Li2LaInO4 [I-42m] was studied in MACE-MPA-0 (machine-learned potential) (remark: without LO-TO splitting), where its highest phonon wavenumber at q = 0 (without LO–TO splitting) equals 508 1/cm. Within PBEsol, GaIn3ScN5 [R3m, No. 160] ((0001)-plane biaxial strain: -0.75%) (remark: without LO-TO splitting) is found to have a highest phonon wavenumber at q = 0 (without LO–TO splitting) of 677 1/cm. Ag2SeI4 [I4/m, No. 87] (lattice fixed to that of Ag2TeI4) was studied in PBEsol (remark: without LO-TO splitting), where its highest phonon wavenumber at q = 0 (without LO–TO splitting) equals 146 1/cm. Within PBEsol, Sn2Ni5Ru [I4/mmm, No. 139] (remark: without LO-TO splitting) is found to have a highest phonon wavenumber at q = 0 (without LO–TO splitting) of 286 1/cm.